compound, symmetry, measured, functional, result
Al₂MgCaBa₂F₁₄, C2/c, "refractive index 1.444 (usovite, at 589 nm, greatest principal value)", r2SCAN shifted to the HSE06 gap, refractive index at long wavelengths 1.47; electronic permittivity 2.15; refractive index at 589 nm 1.47; birefringence at long wavelengths 0.003; birefringence at 589 nm 0.003; Abbe number 110
FeYBa₂O₅, P2₁/c, -, r2SCAN+U shifted to the HSE06 gap, refractive index at long wavelengths 1.93; electronic permittivity 3.73; refractive index at 589 nm 1.97; birefringence at long wavelengths 0.028; birefringence at 589 nm 0.032; Abbe number 31
NpFeBr₆, P3̄1m, -, r2SCAN+U+rVV10 shifted to the HSE06 gap, refractive index at long wavelengths 1.99; electronic permittivity 3.95; refractive index at 589 nm 2.07; birefringence at long wavelengths 0.156; birefringence at 589 nm 0.203; Abbe number 14
Cs2NiRh2Se4, Fmmm, -, r2SCAN+rVV10 shifted to the HSE06 gap, refractive index at long wavelengths 2.77; electronic permittivity 7.68; refractive index at 589 nm 2.70; birefringence at long wavelengths 0.571; birefringence at 589 nm 0.248; onset of direct absorption at 1 per μm 1.57 eV
delafossite GaCuO₂, -, -, r2SCAN shifted to the HSE06 gap, refractive index at long wavelengths 2.13; electronic permittivity 4.55; refractive index at 589 nm 2.21; birefringence at long wavelengths 0.223; birefringence at 589 nm 0.274; onset of direct absorption at 1 per μm 4.45 eV
C8H20Ga2O2, P-1, -, r2SCAN+rVV10 shifted to the HSE06 gap, refractive index at long wavelengths 1.58; electronic permittivity 2.51; refractive index at 589 nm 1.60; birefringence at long wavelengths 0.051; birefringence at 589 nm 0.056; Abbe number 51
Cs2AuBr7, I4/mmm, -, r2SCAN+rVV10 shifted to the HSE06 gap, refractive index at long wavelengths 2.41; electronic permittivity 5.83; refractive index at 589 nm 3.35; birefringence at long wavelengths 0.240; birefringence at 589 nm 0.282; onset of direct absorption at 1 per μm 2.00 eV
RbGaCr2O8, C2/m, -, r2SCAN shifted to the HSE06 gap, refractive index at long wavelengths 1.97; electronic permittivity 3.88; refractive index at 589 nm 2.05; birefringence at long wavelengths 0.046; birefringence at 589 nm 0.047; Abbe number 16
ZnLiNa₃TeO₆, C2, -, r2SCAN shifted to the HSE06 gap, refractive index at long wavelengths 1.75; electronic permittivity 3.06; refractive index at 589 nm 1.77; birefringence at long wavelengths 0.045; birefringence at 589 nm 0.049; Abbe number 45
DyKGe₂O₆, C2/c, -, r2SCAN shifted to the HSE06 gap, refractive index at long wavelengths 1.72; electronic permittivity 2.97; refractive index at 589 nm 1.74; birefringence at long wavelengths 0.038; birefringence at 589 nm 0.039; Abbe number 52
C₁₆H₁₈CdN₁₂O₂S₂, P1̄, -, r2SCAN+rVV10 shifted to the HSE06 gap, refractive index at long wavelengths 1.81; electronic permittivity 3.28; refractive index at 589 nm 1.86; birefringence at long wavelengths 0.240; birefringence at 589 nm 0.268; Abbe number 21
K6NiSi2O8, P-1, -, r2SCAN+U shifted to the HSE06 gap, refractive index at long wavelengths 1.59; electronic permittivity 2.52; refractive index at 589 nm 1.60; birefringence at long wavelengths 0.065; birefringence at 589 nm 0.074; Abbe number 47